Simulation summary

orthorhombic Cu2Ti in Cmcm; HSE06 hybrid DFT (remark: doubtful: it includes the strain energy of another functional's geometry); relative energy E_rel (reference: P6/mmm structure): -29.42 meV atom⁻¹
orthorhombic Zn2Sc in Cmmm; DFT-LDA (remark: doubtful: it includes the strain energy of another functional's geometry); relative energy E_rel (reference: P6/mmm structure): -0.30 meV atom⁻¹
VSn in R-3m; PET-OMAD-S (machine-learned potential); relative energy E_rel (reference: P6/mmm structure): 319.1 meV atom⁻¹